## 2×1-reconstructed clean Si(001), reaction SiH4(g) → SiH3* + H* (dissociative adsorption) at neighbouring atoms of two dimers in one row (bare Si and bare Si), 2.36 nm² surface cell
r2SCAN+rVV10 results
Si-Si distance at the transition state (a bond that the reaction forms): 2.91 Å
H-Si distance at the transition state (a bond that the reaction forms): 1.74 Å
Si-H distance at the transition state (a bond that the reaction breaks): 1.68 Å
lower bound on the transition state's imaginary frequency: 228 cm-1